Relaxed structures from a DFT study of the reaction Y-O-H* + GaMe3 → Y-O-GaMe2* + CH4 (next cycle's ligand exchange; following O-H* + YCp3 → O-Y(C5H5)2* + CpH and then O-Y(C5H5)2* + H2O → O-Y(C5H5)(OH)* + CpH and then O-Y(C5H5)(OH)* + H2O → O-Y(OH)2* + CpH; the grafted Y is bonded to three O and one OH of the surface) on α-cristobalite SiO2(101) with 4.9 single silanols per nm²

They can include metastable forms, forms that only their symmetry keeps from distorting, and reference structures, such as a clean host or a free molecule. Many lattices were held, and may come from another functional. Learned potentials proposed many of the starting structures, and made any amorphous part.

A slab (3 C, 1 Ga, 26 H, 66 O, 32 Si and 1 Y atoms), relaxed in r2SCAN+rVV10 with the first 40 atoms held:
129
Lattice="12.8567 0 0 -2.0524 12.6918 0 0 0 27.5" pbc="T T F"
H 7.08 2.814 6
H 3.353 5.987 6
H -0.375 9.16 6
H 8.755 12.333 6
H 1.73 0.184 6.474
H 10.859 3.357 6.474
H 7.132 6.53 6.474
H 3.405 9.703 6.474
O 5.86 1.102 7.332
O 2.133 4.275 7.332
O 11.262 7.448 7.332
O 7.535 10.621 7.332
Si 6.589 2.542 7.355
Si 2.862 5.715 7.355
Si -0.866 8.888 7.355
Si 8.264 12.061 7.355
Si 2.254 0.294 7.843
O 9.266 0.518 7.774
Si 11.383 3.467 7.843
O 5.539 3.691 7.774
Si 7.656 6.64 7.843
O 1.812 6.864 7.774
Si 3.929 9.813 7.843
O 10.942 10.037 7.774
O 0 2.816 7.898
O 9.129 5.989 7.898
O 5.402 9.162 7.898
O 1.675 12.335 7.898
Si 5.232 0.017 8.345
O 2.383 1.84 8.29
Si 1.505 3.19 8.345
O 11.512 5.013 8.29
Si 10.634 6.363 8.345
O 7.785 8.186 8.29
Si 6.907 9.536 8.345
O 4.058 11.358 8.29
O 7.806 2.577 8.414
O 4.078 5.75 8.414
O 0.351 8.923 8.414
O 9.48 12.096 8.414
Si 9.106 1.723 8.849
Si 5.375 4.895 8.837
O 10.41 2.675 8.868
O 6.682 5.845 8.865
Si 1.652 8.063 8.853
O 2.953 9.022 8.864
Si 10.778 11.238 8.857
O -0.774 12.191 8.866
O 5.301 0.636 9.835
O 10.677 6.974 9.838
O 6.893 10.196 9.827
O 1.536 3.778 9.851
O 5.138 4.291 10.304
O 1.476 7.453 10.335
O 8.906 1.169 10.355
O 10.553 10.68 10.358
Si 4.528 0.415 11.226
O 1.682 11.706 11.193
O 0.075 2.152 11.33
Si 0.914 3.544 11.321
O 9.257 5.317 11.308
Si 10.048 6.729 11.299
O 5.503 8.511 11.26
Si 6.275 9.925 11.293
O 3.599 1.684 11.536
O -0.093 4.773 11.638
O 9.019 7.932 11.617
O 5.24 11.107 11.717
Si 5.68 4.508 11.806
Si 9.407 1.359 11.881
O 7.138 3.813 11.938
Si 1.99 7.709 11.854
Si 11.075 10.834 11.886
O -0.316 10.192 12.041
O 10.858 0.699 12.096
O 3.451 7.064 12.092
O 5.87 6.073 12.152
O 2.1 9.282 12.16
O 9.518 2.906 12.339
O -1.68 12.387 12.335
O 5.645 0.368 12.447
Si 12.402 1.078 12.424
Si 8.631 4.261 12.356
O 11.211 6.737 12.423
Si 4.999 7.422 12.361
O 7.468 9.941 12.384
Si 1.22 10.632 12.352
O 2.05 3.533 12.467
O 8.32 0.597 12.821
Si 3.425 2.726 12.8
O 4.645 3.804 12.803
Si -0.288 5.913 12.764
O 0.942 6.957 12.835
Si 8.77 9.054 12.758
Si 5.006 12.298 12.768
O 10.045 10.042 12.859
O 8.666 4.999 13.814
O 1.442 11.27 13.787
O -0.235 1.642 13.935
O 5.197 8.006 13.859
H -0.352 2.588 14.094
O 3.444 1.927 14.166
O -0.438 5.104 14.172
H 6.105 8.124 14.169
O 8.414 8.318 14.168
H 8.7 7.4 14.255
O 4.615 11.818 14.29
H 6.33 2.047 14.481
H 8.216 4.524 14.524
Y 4.451 0.17 14.809
H -0.385 5.597 14.993
H 5.286 11.754 14.991
H 7.865 2.446 15.175
H -0.156 11.937 15.238
H 1.756 0.766 15.355
C 6.813 2.274 15.443
O 2.211 0.004 15.751
H 6.371 3.218 15.781
H 6.903 12.356 15.873
O 5.189 0.004 16.842
H 5.851 11.226 16.774
C 6.272 12.24 16.764
Ga 6.944 0.982 17.006
H 6.961 12.271 17.614
H 2.722 12.536 17.693
C 6.815 1.833 18.778
H 5.931 2.473 18.851
H 7.691 2.457 18.978
H 6.763 1.087 19.577

A slab (3 C, 1 Ga, 26 H, 66 O, 32 Si and 1 Y atoms), relaxed in r2SCAN+rVV10 with the first 40 atoms held:
129
Lattice="12.8567 0 0 -2.0524 12.6918 0 0 0 27.5" pbc="T T F"
H 7.08 2.814 6
H 3.353 5.987 6
H -0.375 9.16 6
H 8.755 12.333 6
H 1.73 0.184 6.474
H 10.859 3.357 6.474
H 7.132 6.53 6.474
H 3.405 9.703 6.474
O 5.86 1.102 7.332
O 2.133 4.275 7.332
O 11.262 7.448 7.332
O 7.535 10.621 7.332
Si 6.589 2.542 7.355
Si 2.862 5.715 7.355
Si -0.866 8.888 7.355
Si 8.264 12.061 7.355
Si 2.254 0.294 7.843
O 9.266 0.518 7.774
Si 11.383 3.467 7.843
O 5.539 3.691 7.774
Si 7.656 6.64 7.843
O 1.812 6.864 7.774
Si 3.929 9.813 7.843
O 10.942 10.037 7.774
O 0 2.816 7.898
O 9.129 5.989 7.898
O 5.402 9.162 7.898
O 1.675 12.335 7.898
Si 5.232 0.017 8.345
O 2.383 1.84 8.29
Si 1.505 3.19 8.345
O 11.512 5.013 8.29
Si 10.634 6.363 8.345
O 7.785 8.186 8.29
Si 6.907 9.536 8.345
O 4.058 11.358 8.29
O 7.806 2.577 8.414
O 4.078 5.75 8.414
O 0.351 8.923 8.414
O 9.48 12.096 8.414
Si 9.104 1.722 8.843
Si 5.376 4.892 8.848
O 10.41 2.674 8.87
O 6.683 5.845 8.866
Si 1.652 8.064 8.857
O 2.956 9.019 8.865
Si 10.778 11.239 8.853
O -0.775 12.194 8.869
O 5.275 0.653 9.826
O 1.547 3.807 9.832
O 10.667 6.973 9.841
O 6.912 10.189 9.826
O 8.898 1.143 10.336
O 5.166 4.305 10.333
O 1.468 7.478 10.351
O 10.552 10.689 10.357
O 1.783 11.672 11.239
Si 4.605 0.401 11.273
O 0.131 2.174 11.339
Si 0.945 3.584 11.305
O 9.278 5.316 11.347
Si 10.055 6.735 11.309
O 5.579 8.462 11.263
Si 6.304 9.904 11.292
O 3.615 1.624 11.617
O -0.082 4.792 11.619
O 9.03 7.934 11.647
O 5.245 11.058 11.706
Si 9.437 1.316 11.846
Si 5.702 4.481 11.848
Si 2 7.692 11.871
Si -1.743 10.832 11.871
O 10.909 0.673 12.003
O 7.174 3.814 11.985
O -0.28 10.19 11.988
O 3.472 7.054 12.057
O 5.869 6.041 12.24
O 2.111 9.252 12.245
O 9.567 2.866 12.29
O -1.63 12.39 12.332
O 5.788 0.398 12.395
Si 12.43 1.066 12.366
O 2.103 3.6 12.417
Si 8.684 4.221 12.372
O 11.226 6.761 12.425
Si 5.013 7.408 12.367
O 7.504 9.961 12.376
Si 1.246 10.622 12.377
O 8.416 0.529 12.817
Si 3.417 2.717 12.824
O 4.694 3.728 12.842
Si -0.291 5.911 12.771
Si 8.8 9.081 12.767
Si 5.07 12.265 12.766
O 0.977 6.901 12.852
O 10.089 10.055 12.862
O 1.386 11.265 13.819
O 12.567 1.628 13.912
O 8.813 4.875 13.87
O 5.153 8.052 13.852
H -0.289 2.587 14.046
O 3.22 2 14.217
O -0.515 5.138 14.194
H 6.049 8.188 14.187
O 8.442 8.393 14.202
H 8.767 7.498 14.349
O 4.928 11.704 14.308
H 6.707 2.327 14.495
H 4.251 11.028 14.453
H 8.387 4.347 14.562
H 11.452 5.215 14.554
H 0.53 0.764 15.136
H 8.367 2.134 15.134
Y 3.359 0.158 15.21
C 7.302 2.117 15.389
O 1.046 0.235 15.799
H 7.091 2.895 16.132
Ga 6.82 0.366 16.184
H -1.619 12.28 16.161
O 5.038 0.07 16.318
H 6.898 11.783 16.807
C 5.929 11.936 17.289
H 5.466 10.959 17.45
H 6.101 12.391 18.268
H 5.569 1.61 18.439
H 7.203 2.269 18.728
C 6.217 2.104 19.165
H 5.784 3.063 19.447
H 6.317 1.473 20.047

A slab (3 C, 1 Ga, 26 H, 66 O, 32 Si and 1 Y atoms), relaxed in r2SCAN+rVV10 with the first 40 atoms held:
129
Lattice="12.8567 0 0 -2.0524 12.6918 0 0 0 27.5" pbc="T T F"
H 7.08 2.814 6
H 3.353 5.987 6
H -0.375 9.16 6
H 8.755 12.333 6
H 1.73 0.184 6.474
H 10.859 3.357 6.474
H 7.132 6.53 6.474
H 3.405 9.703 6.474
O 5.86 1.102 7.332
O 2.133 4.275 7.332
O 11.262 7.448 7.332
O 7.535 10.621 7.332
Si 6.589 2.542 7.355
Si 2.862 5.715 7.355
Si -0.866 8.888 7.355
Si 8.264 12.061 7.355
Si 2.254 0.294 7.843
O 9.266 0.518 7.774
Si 11.383 3.467 7.843
O 5.539 3.691 7.774
Si 7.656 6.64 7.843
O 1.812 6.864 7.774
Si 3.929 9.813 7.843
O 10.942 10.037 7.774
O 0 2.816 7.898
O 9.129 5.989 7.898
O 5.402 9.162 7.898
O 1.675 12.335 7.898
Si 5.232 0.017 8.345
O 2.383 1.84 8.29
Si 1.505 3.19 8.345
O 11.512 5.013 8.29
Si 10.634 6.363 8.345
O 7.785 8.186 8.29
Si 6.907 9.536 8.345
O 4.058 11.358 8.29
O 7.806 2.577 8.414
O 4.078 5.75 8.414
O 0.351 8.923 8.414
O 9.48 12.096 8.414
Si 9.106 1.722 8.846
Si 5.377 4.895 8.84
O 10.408 2.676 8.868
O 6.682 5.847 8.865
Si 1.652 8.062 8.855
O 2.953 9.021 8.864
Si 10.778 11.238 8.856
O -0.775 12.192 8.866
O 5.296 0.641 9.833
O 1.538 3.779 9.849
O 10.663 6.979 9.837
O 6.888 10.197 9.826
O 8.907 1.155 10.347
O 5.162 4.292 10.312
O 1.472 7.455 10.338
O 10.554 10.676 10.354
Si 4.521 0.424 11.226
O 1.686 11.708 11.192
O 0.043 2.182 11.328
Si 0.9 3.563 11.315
O 9.224 5.34 11.312
Si 10.022 6.75 11.294
O 5.494 8.521 11.268
Si 6.262 9.937 11.29
O 3.586 1.69 11.531
O -0.084 4.813 11.614
O 9.003 7.959 11.615
O 5.227 11.123 11.704
Si 5.668 4.518 11.826
Si 9.406 1.357 11.871
Si 1.976 7.706 11.862
Si 11.076 10.848 11.88
O 7.126 3.83 12.01
O -0.319 10.205 12.048
O 10.853 0.698 12.107
O 3.441 7.068 12.1
O 5.858 6.085 12.167
O 2.086 9.279 12.169
O 9.522 2.912 12.297
O -1.676 12.407 12.306
O 5.64 0.387 12.445
Si 12.398 1.091 12.419
Si 8.637 4.265 12.36
O 11.18 6.751 12.424
Si 4.986 7.434 12.371
O 7.454 9.969 12.383
Si 1.221 10.639 12.356
O 2.025 3.533 12.472
O 8.311 0.612 12.814
Si 3.404 2.727 12.8
O 4.615 3.815 12.803
Si -0.317 5.927 12.765
O 0.929 6.947 12.84
Si 8.76 9.088 12.754
Si 4.997 12.31 12.761
O 10.039 10.069 12.855
O 8.759 4.963 13.84
O 1.451 11.287 13.783
O -0.229 1.641 13.933
O 5.185 8.023 13.866
H -0.266 2.593 14.09
O 3.419 1.925 14.162
O -0.518 5.158 14.19
H 6.093 8.141 14.175
O 8.396 8.365 14.17
H 8.744 7.477 14.304
O 4.611 11.827 14.282
H 8.252 4.526 14.535
H 6.949 1.954 14.593
H 11.476 5.265 14.6
Y 4.449 0.177 14.825
H 5.281 11.752 14.983
H 1.752 0.769 15.34
H -0.169 11.936 15.274
H 5.587 2.703 15.467
C 6.572 2.232 15.585
O 2.205 0.018 15.758
H 7.224 3.046 15.934
H 6.848 12.489 15.876
H 5.902 11.245 16.748
C 6.254 12.285 16.778
O 3.091 12.512 16.851
Ga 6.824 0.899 17.101
H 6.962 12.323 17.611
H 2.664 12.271 17.674
C 6.623 1.657 18.907
H 5.735 2.29 18.986
H 7.49 2.269 19.172
H 6.545 0.867 19.661

A slab (3 C, 1 Ga, 26 H, 66 O, 32 Si and 1 Y atoms), relaxed in r2SCAN+rVV10 with the first 40 atoms held:
129
Lattice="12.8567 0 0 -2.0524 12.6918 0 0 0 27.5" pbc="T T F"
H 7.08 2.814 6
H 3.353 5.987 6
H -0.375 9.16 6
H 8.755 12.333 6
H 1.73 0.184 6.474
H 10.859 3.357 6.474
H 7.132 6.53 6.474
H 3.405 9.703 6.474
O 5.86 1.102 7.332
O 2.133 4.275 7.332
O 11.262 7.448 7.332
O 7.535 10.621 7.332
Si 6.589 2.542 7.355
Si 2.862 5.715 7.355
Si -0.866 8.888 7.355
Si 8.264 12.061 7.355
Si 2.254 0.294 7.843
O 9.266 0.518 7.774
Si 11.383 3.467 7.843
O 5.539 3.691 7.774
Si 7.656 6.64 7.843
O 1.812 6.864 7.774
Si 3.929 9.813 7.843
O 10.942 10.037 7.774
O 0 2.816 7.898
O 9.129 5.989 7.898
O 5.402 9.162 7.898
O 1.675 12.335 7.898
Si 5.232 0.017 8.345
O 2.383 1.84 8.29
Si 1.505 3.19 8.345
O 11.512 5.013 8.29
Si 10.634 6.363 8.345
O 7.785 8.186 8.29
Si 6.907 9.536 8.345
O 4.058 11.358 8.29
O 7.806 2.577 8.414
O 4.078 5.75 8.414
O 0.351 8.923 8.414
O 9.48 12.096 8.414
Si 9.106 1.723 8.848
Si 5.379 4.895 8.844
O 10.409 2.675 8.867
O 6.68 5.852 8.863
Si 1.649 8.062 8.856
O 2.954 9.018 8.864
Si 10.779 11.239 8.853
O -0.774 12.193 8.866
O 5.295 0.641 9.832
O 1.536 3.781 9.848
O 10.652 7.002 9.826
O 6.896 10.178 9.836
O 5.188 4.303 10.324
O 1.447 7.461 10.339
O 8.906 1.16 10.35
O 10.561 10.675 10.351
Si 4.523 0.417 11.225
O 1.699 11.693 11.189
O 0.037 2.185 11.325
Si 0.896 3.566 11.314
O 9.199 5.334 11.252
Si 10.003 6.741 11.272
O 5.462 8.515 11.271
Si 6.255 9.918 11.293
O 3.581 1.678 11.528
O -0.094 4.811 11.611
O 8.968 7.939 11.617
O 5.244 11.125 11.695
Si 5.678 4.52 11.848
Si 9.407 1.362 11.874
Si 1.947 7.694 11.866
Si 11.088 10.86 11.873
O 10.852 0.691 12.103
O 7.144 3.865 12.062
O 3.411 7.041 12.078
O -0.313 10.212 12.059
O 5.842 6.091 12.206
O 2.078 9.264 12.188
O 9.54 2.916 12.296
O -1.673 12.415 12.301
O 5.647 0.382 12.437
Si 12.393 1.096 12.416
Si 8.673 4.277 12.367
O 11.164 6.751 12.392
Si 4.944 7.428 12.369
O 7.435 9.913 12.405
Si 1.231 10.638 12.365
O 2.023 3.531 12.467
Si 8.78 9.08 12.743
O 8.313 0.616 12.817
Si 3.397 2.715 12.798
O 4.615 3.797 12.801
Si -0.347 5.922 12.764
O 0.905 6.936 12.849
O 10.039 10.081 12.844
Si 5.004 12.308 12.755
O 1.463 11.299 13.785
O -0.243 1.639 13.933
O 8.934 4.896 13.856
O 5.094 8.033 13.867
H 8.597 5.782 14.038
H -0.264 2.59 14.097
O 3.396 1.908 14.156
O -0.587 5.176 14.192
H 5.984 8.116 14.224
O 8.551 8.295 14.165
O 4.621 11.794 14.266
H 11.34 5.102 14.443
H 6.469 1.886 14.463
Y 4.476 0.191 14.842
H 8.931 8.687 14.955
H 5.288 11.76 14.971
H -0.075 11.927 15.196
H 1.778 0.745 15.355
C 6.417 2.172 15.525
H 7.248 2.884 15.615
H 5.509 2.772 15.659
H 6.873 12.55 15.794
O 0.171 12.675 15.762
H 5.999 11.277 16.702
C 6.304 12.333 16.708
O 3.127 12.423 16.85
Ga 6.819 0.887 17.042
H 7.018 12.424 17.531
H 2.735 12.14 17.677
C 6.646 1.683 18.833
H 5.73 2.274 18.922
H 7.489 2.345 19.051
H 6.63 0.914 19.611

A slab (3 C, 1 Ga, 26 H, 66 O, 32 Si and 1 Y atoms), relaxed in r2SCAN+rVV10 with the first 40 atoms held:
129
Lattice="12.8567 0 0 -2.0524 12.6918 0 0 0 27.5" pbc="T T F"
H 7.08 2.814 6
H 3.353 5.987 6
H -0.375 9.16 6
H 8.755 12.333 6
H 1.73 0.184 6.474
H 10.859 3.357 6.474
H 7.132 6.53 6.474
H 3.405 9.703 6.474
O 5.86 1.102 7.332
O 2.133 4.275 7.332
O 11.262 7.448 7.332
O 7.535 10.621 7.332
Si 6.589 2.542 7.355
Si 2.862 5.715 7.355
Si -0.866 8.888 7.355
Si 8.264 12.061 7.355
Si 2.254 0.294 7.843
O 9.266 0.518 7.774
Si 11.383 3.467 7.843
O 5.539 3.691 7.774
Si 7.656 6.64 7.843
O 1.812 6.864 7.774
Si 3.929 9.813 7.843
O 10.942 10.037 7.774
O 0 2.816 7.898
O 9.129 5.989 7.898
O 5.402 9.162 7.898
O 1.675 12.335 7.898
Si 5.232 0.017 8.345
O 2.383 1.84 8.29
Si 1.505 3.19 8.345
O 11.512 5.013 8.29
Si 10.634 6.363 8.345
O 7.785 8.186 8.29
Si 6.907 9.536 8.345
O 4.058 11.358 8.29
O 7.806 2.577 8.414
O 4.078 5.75 8.414
O 0.351 8.923 8.414
O 9.48 12.096 8.414
Si 9.103 1.721 8.845
O 10.41 2.67 8.869
Si 5.382 4.896 8.851
O 6.681 5.853 8.862
Si 1.65 8.064 8.853
O 2.953 9.02 8.864
Si 10.778 11.238 8.854
O -0.776 12.193 8.866
O 5.293 0.633 9.836
O 10.659 7.005 9.823
O 6.907 10.204 9.817
O 1.513 3.77 9.857
O 8.875 1.138 10.335
O 1.459 7.464 10.339
O 5.218 4.333 10.35
O 10.553 10.672 10.351
Si 4.517 0.441 11.233
O 9.238 5.303 11.231
O 5.457 8.515 11.195
O 1.663 11.734 11.216
Si 0.885 3.558 11.33
Si 9.995 6.737 11.263
Si 6.242 9.924 11.254
O 0.053 2.161 11.362
O 3.594 1.724 11.506
O -0.111 4.797 11.638
O 8.948 7.923 11.597
O 5.194 11.105 11.639
Si 9.364 1.332 11.861
Si 5.682 4.566 11.885
Si 1.938 7.726 11.866
Si 11.049 10.83 11.885
O 10.812 0.657 12.078
O 7.151 3.94 12.148
O 3.406 7.1 12.122
O -0.338 10.215 12.077
O 2.061 9.298 12.175
O 9.51 2.884 12.27
O 5.814 6.136 12.252
O -1.72 12.388 12.331
O 5.646 0.41 12.444
Si 12.343 1.07 12.408
Si 8.704 4.284 12.381
O 11.151 6.768 12.392
Si 4.947 7.492 12.356
O 7.41 9.939 12.373
Si 1.201 10.662 12.377
O 2.025 3.556 12.474
Si 8.717 9.052 12.737
Si 4.969 12.266 12.726
O 8.282 0.568 12.805
Si 3.401 2.736 12.791
O 4.615 3.821 12.821
Si -0.363 5.941 12.758
O 0.888 6.961 12.835
O 9.999 10.034 12.833
O 8.956 4.969 13.84
O 5.163 8.224 13.8
O 1.449 11.297 13.807
O 12.498 1.745 13.889
O 3.381 1.898 14.133
H 9.87 4.948 14.159
O -0.716 5.26 14.196
H 6.062 8.175 14.159
O 8.342 8.342 14.155
O 4.605 11.653 14.213
H 8.704 7.464 14.323
H 4.733 10.706 14.36
H -0.159 4.532 14.491
H 12.093 1.286 14.63
H 5.869 2.245 14.697
Y 4.46 0.186 14.886
H -0.17 12.056 15.047
H 1.893 0.898 15.138
H 7.246 1.229 15.237
O 2.107 0.094 15.645
C 6.469 1.927 15.566
H 7.006 2.853 15.807
O 2.78 12.46 16.973
H 3.44 2.701 17.118
Ga 5.727 1.534 17.442
H 2.143 12.178 17.634
C 4.183 2.67 17.922
H 4.501 3.701 18.108
H 7.844 0.318 18.24
C 7.188 1.078 18.674
H 3.686 2.312 18.828
H 7.797 1.958 18.901
H 6.805 0.692 19.622

A slab (3 C, 1 Ga, 26 H, 66 O, 32 Si and 1 Y atoms), relaxed in r2SCAN+rVV10 with the first 40 atoms held:
129
Lattice="12.8567 0 0 -2.0524 12.6918 0 0 0 27.5" pbc="T T F"
H 7.08 2.814 6
H 3.353 5.987 6
H -0.375 9.16 6
H 8.755 12.333 6
H 1.73 0.184 6.474
H 10.859 3.357 6.474
H 7.132 6.53 6.474
H 3.405 9.703 6.474
O 5.86 1.102 7.332
O 2.133 4.275 7.332
O 11.262 7.448 7.332
O 7.535 10.621 7.332
Si 6.589 2.542 7.355
Si 2.862 5.715 7.355
Si -0.866 8.888 7.355
Si 8.264 12.061 7.355
Si 2.254 0.294 7.843
O 9.266 0.518 7.774
Si 11.383 3.467 7.843
O 5.539 3.691 7.774
Si 7.656 6.64 7.843
O 1.812 6.864 7.774
Si 3.929 9.813 7.843
O 10.942 10.037 7.774
O 0 2.816 7.898
O 9.129 5.989 7.898
O 5.402 9.162 7.898
O 1.675 12.335 7.898
Si 5.232 0.017 8.345
O 2.383 1.84 8.29
Si 1.505 3.19 8.345
O 11.512 5.013 8.29
Si 10.634 6.363 8.345
O 7.785 8.186 8.29
Si 6.907 9.536 8.345
O 4.058 11.358 8.29
O 7.806 2.577 8.414
O 4.078 5.75 8.414
O 0.351 8.923 8.414
O 9.48 12.096 8.414
Si 9.104 1.722 8.841
Si 5.382 4.894 8.848
O 10.41 2.671 8.869
O 6.68 5.855 8.862
Si 1.651 8.064 8.855
O 2.954 9.021 8.865
Si 10.779 11.238 8.854
O -0.776 12.194 8.867
O 5.289 0.64 9.834
O 10.661 7.012 9.821
O 6.893 10.192 9.826
O 1.52 3.775 9.855
O 8.882 1.138 10.33
O 5.223 4.293 10.332
O 1.462 7.47 10.343
O 10.557 10.673 10.352
Si 4.506 0.435 11.223
O 9.207 5.343 11.228
O 1.663 11.723 11.199
Si 0.89 3.569 11.327
Si 9.99 6.762 11.261
O 5.441 8.554 11.269
Si 6.244 9.95 11.282
O 0.056 2.174 11.358
O 3.579 1.711 11.515
O -0.107 4.808 11.629
O 8.963 7.962 11.597
O 5.232 11.165 11.661
Si 9.385 1.366 11.845
Si 5.688 4.548 11.862
Si 1.944 7.727 11.873
Si 11.06 10.843 11.884
O 10.82 0.668 12.079
O 7.157 3.921 12.142
O 3.404 7.086 12.126
O -0.333 10.218 12.08
O 9.549 2.923 12.224
O 5.822 6.124 12.175
O 2.063 9.299 12.189
O -1.704 12.405 12.313
O 5.629 0.4 12.441
Si 12.353 1.08 12.402
Si 8.704 4.298 12.366
O 11.145 6.771 12.392
Si 4.948 7.468 12.381
O 7.425 9.97 12.389
Si 1.205 10.664 12.377
O 2.026 3.561 12.475
Si 8.73 9.082 12.747
Si 4.993 12.329 12.739
O 8.291 0.651 12.812
Si 3.4 2.738 12.792
O 4.619 3.817 12.806
Si -0.365 5.948 12.752
O 0.883 6.968 12.837
O 10.01 10.064 12.846
O 8.958 4.955 13.837
O 1.446 11.332 13.794
O 12.499 1.746 13.889
O 5.153 8.066 13.872
O 3.384 1.914 14.144
H 9.881 4.956 14.136
O -0.72 5.254 14.186
H 6.063 8.144 14.189
O 8.367 8.367 14.165
O 4.62 11.801 14.247
H 8.736 7.492 14.332
H 6.476 1.924 14.477
H -0.173 4.509 14.458
H 12.019 1.319 14.604
Y 4.506 0.196 14.836
H 5.294 11.71 14.939
H 1.994 0.912 15.246
H -0.126 12.068 15.283
C 6.374 2.19 15.541
H 5.435 2.746 15.654
H 7.161 2.945 15.667
H 6.861 12.658 15.72
O 2.246 0.14 15.786
H 6.099 11.345 16.663
C 6.347 12.416 16.66
O 3.166 12.374 16.826
Ga 6.817 0.891 17.038
H 7.09 12.539 17.454
H 2.764 12.12 17.659
C 6.606 1.638 18.846
H 5.642 2.142 18.964
H 7.389 2.37 19.062
H 6.676 0.856 19.609

A slab (2 C, 1 Ga, 22 H, 66 O, 32 Si and 1 Y atoms), relaxed in r2SCAN+rVV10 with the first 40 atoms held:
124
Lattice="12.8567 0 0 -2.0524 12.6918 0 0 0 27.5" pbc="T T F"
H 7.08 2.814 6
H 3.353 5.987 6
H -0.375 9.16 6
H 8.755 12.333 6
H 1.73 0.184 6.474
H 10.859 3.357 6.474
H 7.132 6.53 6.474
H 3.405 9.703 6.474
O 5.86 1.102 7.332
O 2.133 4.275 7.332
O 11.262 7.448 7.332
O 7.535 10.621 7.332
Si 6.589 2.542 7.355
Si 2.862 5.715 7.355
Si -0.866 8.888 7.355
Si 8.264 12.061 7.355
Si 2.254 0.294 7.843
O 9.266 0.518 7.774
Si 11.383 3.467 7.843
O 5.539 3.691 7.774
Si 7.656 6.64 7.843
O 1.812 6.864 7.774
Si 3.929 9.813 7.843
O 10.942 10.037 7.774
O 0 2.816 7.898
O 9.129 5.989 7.898
O 5.402 9.162 7.898
O 1.675 12.335 7.898
Si 5.232 0.017 8.345
O 2.383 1.84 8.29
Si 1.505 3.19 8.345
O 11.512 5.013 8.29
Si 10.634 6.363 8.345
O 7.785 8.186 8.29
Si 6.907 9.536 8.345
O 4.058 11.358 8.29
O 7.806 2.577 8.414
O 4.078 5.75 8.414
O 0.351 8.923 8.414
O 9.48 12.096 8.414
Si 9.11 1.722 8.848
O 10.408 2.679 8.864
Si 5.38 4.897 8.853
O 6.681 5.852 8.862
Si 1.649 8.064 8.854
O 2.953 9.019 8.865
Si 10.776 11.236 8.854
O -0.775 12.19 8.865
O 1.515 3.811 9.834
O 10.642 7.013 9.82
O 6.932 10.196 9.813
O 5.272 0.59 9.869
O 8.936 1.145 10.347
O 1.444 7.466 10.339
O 10.534 10.657 10.341
O 5.201 4.349 10.359
O 0.008 2.166 11.242
O 9.145 5.376 11.228
O 5.4 8.551 11.18
Si 6.216 9.947 11.226
Si 4.509 0.399 11.279
Si 0.826 3.57 11.27
Si 9.951 6.783 11.254
O 1.611 11.719 11.269
O 5.189 11.172 11.52
O 3.617 1.703 11.578
O -0.184 4.795 11.583
O 8.935 7.996 11.579
Si 9.363 1.399 11.887
Si 5.632 4.598 11.902
Si 1.889 7.716 11.878
Si 11.01 10.853 11.878
O 3.367 7.115 12.14
O -0.399 10.196 12.09
O 10.809 0.771 12.223
O 9.469 2.965 12.247
O 7.094 3.976 12.194
O 1.998 9.283 12.211
O -1.723 12.425 12.242
O 5.767 6.173 12.263
Si 4.903 7.532 12.35
Si 12.378 1.121 12.392
O 1.959 3.562 12.42
Si 8.648 4.348 12.387
O 11.108 6.783 12.384
O 7.345 9.963 12.381
Si 1.129 10.64 12.422
O 5.604 0.305 12.539
Si -0.424 5.918 12.729
Si 8.674 9.103 12.736
Si 5.005 12.248 12.701
O 8.226 0.652 12.774
Si 3.335 2.774 12.795
O 4.546 3.86 12.829
O 0.842 6.919 12.825
O 9.931 10.111 12.837
O 8.916 5.033 13.842
O 5.127 8.301 13.78
O -0.193 1.791 13.853
O 1.356 11.255 13.863
H 0.739 1.81 14.118
O -0.786 5.191 14.144
O 8.302 8.367 14.141
H 4.896 10.477 14.111
O 4.945 11.45 14.139
O 3.19 2 14.174
H 9.833 4.994 14.157
H 6.02 8.233 14.152
H -0.394 4.326 14.312
H 8.673 7.491 14.301
Y 4.198 0.242 14.876
H 9.679 0.358 15.334
H 8.537 1.716 15.428
C 8.892 0.818 15.938
O 5.763 0.318 16.223
Ga 5.37 12.259 16.267
H 6.358 9.928 16.681
H 4.585 9.871 16.787
H 9.341 1.123 16.888
C 5.472 10.46 17.039
O 3.378 0.291 17.107
H 4.359 0.377 17.277
H 2.916 0.994 17.573
H 5.538 10.505 18.129
